Simulation summary

With DFT-PBEsol, we obtain for the band of the O-H stretch of weakly hydrogen-bonded OH bonded to Si (the lower in wavenumber of 2 such; 2 modes per cell) at the reacting site before the step O-H* + SiMe3(OEt) → O-SiMe2(OEt)* + CH4 on α-cristobalite SiO2(101) with a single-silanol density of 4.9 nm⁻² (1.6 nm² cell) (remark: not checked against measurements; rough, from few k-points) an IR band intensity per simulation cell (sum over both field directions parallel to the surface) of 1100 km/mol.